DFT results

Within HSE06-D3(BJ) on r2SCAN+rVV10 geometries, a bilayer of GaSe-type GaInS2 (S-In-Ga-S from the bottom) on HfSe2 in AbC BaaB stacking (sites lettered from the bottom, anions in capitals, strained to a common lattice) (remark: not checked against measurements) is found to have an electrostatic potential of the top vacuum region relative to the bottom one of 346.0 mV.
Within optB86b-vdW, a bilayer of SnSSe (Se-Sn-S from the bottom) on GaSe in AbbA BcA stacking (sites lettered from the bottom, anions in capitals, strained to a common lattice) (remark: not checked against measurements) is found to have an electrostatic potential of the top vacuum region relative to the bottom one of -421.2 mV, an interlayer shear mode frequency in the rigid-layer approximation of 14.5 1/cm and a LB mode frequency (rigid-layer approximation) of 27.5 1/cm.
Within optB86b-vdW, an antiparallel bilayer of MgBr2 on GaSe in AbbA CbA stacking (sites lettered from the bottom, anions in capitals, strained to a common lattice) (remark: not checked against measurements) is found to have an electrostatic potential of the top vacuum region relative to the bottom one of 134.3 mV, an interlayer shear mode frequency in the rigid-layer approximation of 14.2 1/cm and a LB mode frequency (rigid-layer approximation) of 28.1 1/cm.
a parallel bilayer of CdCl2 on ZrSe2 midway between AbC AbC and AbC BcA stacking (site order bottom to top, uppercase = anion, coherently strained layers) was studied in optB86b-vdW (remark: not checked against measurements), where its electrostatic potential of the top vacuum region relative to the bottom one equals 58.4 mV.
Within optB86b-vdW, a bilayer of GaSe-type GaInSe2 (Se-Ga-In-Se from the bottom) in AbbA BaaB stacking (stacking sequence read from the bottom up, capital letters denote anions) (remark: not checked against measurements) is found to have an electrostatic potential of the top vacuum region relative to the bottom one of -401.0 mV, an interlayer shear mode frequency in the rigid-layer approximation of 12.1 1/cm and a LB mode frequency (rigid-layer approximation) of 24.8 1/cm.
a bilayer of GaSe-type Ga2SSe (S-Ga-Ga-Se from the bottom) on GaSe in AbbA CbbC stacking (site order bottom to top, uppercase = anion, coherently strained layers) was studied in optB86b-vdW (remark: not checked against measurements), where its electrostatic potential of the top vacuum region relative to the bottom one equals 240.1 mV, its interlayer shear mode frequency in the rigid-layer approximation equals 14.9 1/cm and its LB mode frequency (rigid-layer approximation) equals 25.2 1/cm.
Within r2SCAN+rVV10, a bilayer of BiTeI (Te-Bi-I from the bottom) in AbC AbC stacking (sites lettered from the bottom, anions in capitals) (remark: not checked against measurements) is found to have an electrostatic potential of the top vacuum region relative to the bottom one of -818.7 mV and an areal density of electrons transferred from the bottom to the top layer of 1.56 ×10¹² cm⁻².
Within HSE06-D3(BJ) on r2SCAN+rVV10 geometries, a bilayer of GaSe-type Ga2SSe (Se-Ga-Ga-S from the bottom) on ZrS2 in AbC AccA stacking (site order bottom to top, uppercase = anion, coherently strained layers) (remark: not checked against measurements) is found to have an electrostatic potential of the top vacuum region relative to the bottom one of -178.0 mV.
a bilayer of GaSe-type Ga2SSe (Se-Ga-Ga-S from the bottom) on GaS midway between AbbA BccB and AbbA CaaC stacking (site order bottom to top, uppercase = anion, coherently strained layers) was studied in HSE06-D3(BJ) on r2SCAN+rVV10 geometries (remark: not checked against measurements), where its electrostatic potential of the top vacuum region relative to the bottom one equals -215.9 mV.
a GaSe/HfSSe van der Waals heterostructure with GaSe below and HfSSe above, AbbA CbA stacked, HfSSe sequence Se-Hf-S from the bottom (site order bottom to top, uppercase = anion, coherently strained layers) was studied in optB86b-vdW (remark: not checked against measurements), where its electrostatic potential of the top vacuum region relative to the bottom one equals -22.6 mV, its interlayer shear mode frequency in the rigid-layer approximation equals 15.1 1/cm and its LB mode frequency (rigid-layer approximation) equals 26.8 1/cm.
an antiparallel bilayer of H-WTe2 on SnS2 in AbC CbC stacking (site order bottom to top, uppercase = anion, coherently strained layers) was studied in rev-vdW-DF2 (remark: not checked against measurements; rough, as the gap is nearly or fully closed), where its electrostatic potential of the top vacuum region relative to the bottom one equals 395.1 mV.
Within rev-vdW-DF2, a bilayer of GaSe-type Ga2SSe (S-Ga-Ga-Se from the bottom) on SnS2 in AbC CbbC stacking (site order bottom to top, uppercase = anion, coherently strained layers) (remark: not checked against measurements) is found to have an electrostatic potential of the top vacuum region relative to the bottom one of 300.9 mV.
a bilayer of GaSe-type Ga2SSe (S-Ga-Ga-Se from the bottom) midway between AbbA BccB and AbbA CaaC stacking (stacking sequence read from the bottom up, capital letters denote anions) was studied in HSE06-D3(BJ) on r2SCAN+rVV10 geometries (remark: not checked against measurements), where its electrostatic potential of the top vacuum region relative to the bottom one equals 428.3 mV.
Within HSE06-D3(BJ) on r2SCAN+rVV10 geometries, the AbbA BaC-stacked PtSSe/GaS heterobilayer with PtSSe on top, ordered Se-Pt-S from the bottom (site order bottom to top, uppercase = anion, coherently strained layers) (remark: not checked against measurements) is found to have an electrostatic potential of the top vacuum region relative to the bottom one of -819.2 mV.
SnSSe on SnSe2 with the S plane at the interface (S-Sn-Se upward), AbC BcA stacking (site order bottom to top, uppercase = anion, coherently strained layers) was studied in optB86b-vdW (remark: not checked against measurements), where its electrostatic potential of the top vacuum region relative to the bottom one equals 275.0 mV, its interlayer shear mode frequency in the rigid-layer approximation equals 13.1 1/cm and its LB mode frequency (rigid-layer approximation) equals 27.0 1/cm.
Within HSE06-D3(BJ) on r2SCAN+rVV10 geometries, a 5-layer stack of H-MoTe2 in AbA CaC AbA BcB CaC stacking (stacking sequence read from the bottom up, capital letters denote anions) (remark: not checked against measurements) is found to have an electrostatic potential of the top vacuum region relative to the bottom one of -108.1 mV and an out-of-plane 2D polarization (positive upward) of -0.957 pC/m.
a bilayer of H-MoSTe (Te-Mo-S from the bottom) on MoSe2 in AbA BcB stacking (sites lettered from the bottom, anions in capitals, strained to a common lattice) was studied in rev-vdW-DF2 (remark: not checked against measurements), where its electrostatic potential of the top vacuum region relative to the bottom one equals -1342.1 mV, its interlayer shear mode frequency in the rigid-layer approximation equals 15.7 1/cm and its LB mode frequency (rigid-layer approximation) equals 28.8 1/cm.
Within HSE06-D3(BJ) on r2SCAN+rVV10 geometries, a bilayer of boron phosphide on MoSSe (Se-Mo-S from the bottom) in AbA Ab stacking (site order bottom to top, uppercase = anion, coherently strained layers) (remark: not checked against measurements) is found to have an electrostatic potential of the top vacuum region relative to the bottom one of -694.8 mV.
Within rev-vdW-DF2, a bilayer of GaSe-type Ga2SeTe (Se-Ga-Ga-Te from the bottom) in AbbA BaaB stacking (stacking sequence read from the bottom up, capital letters denote anions) (remark: not checked against measurements) is found to have an electrostatic potential of the top vacuum region relative to the bottom one of 675.1 mV, an interlayer shear mode frequency in the rigid-layer approximation of 11.8 1/cm and a LB mode frequency (rigid-layer approximation) of 23.5 1/cm.
Within rev-vdW-DF2, an antiparallel bilayer of GaSe-type AlSe on HfSe2 midway between AbC AccA and AbC BaaB stacking (sites lettered from the bottom, anions in capitals, strained to a common lattice) (remark: not checked against measurements) is found to have an electrostatic potential of the top vacuum region relative to the bottom one of 66.7 mV.
HfSSe/SnS2 heterobilayer (top/bottom) in AbC/BaC stacking, upper layer S-Hf-Se bottom to top (site order bottom to top, uppercase = anion, coherently strained layers) was studied in rev-vdW-DF2 (remark: not checked against measurements), where its electrostatic potential of the top vacuum region relative to the bottom one equals 7.2 mV, its interlayer shear mode frequency in the rigid-layer approximation equals 17.0 1/cm and its LB mode frequency (rigid-layer approximation) equals 32.3 1/cm.
Within HSE06-D3(BJ) on r2SCAN+rVV10 geometries, an AbbA BccB-stacked parallel GaSe bilayer (with -4% biaxial strain applied, stacking notation starts at the bottom, capitals mark anions) (remark: not checked against measurements) is found to have an electrostatic potential of the top vacuum region relative to the bottom one of -14.2 mV.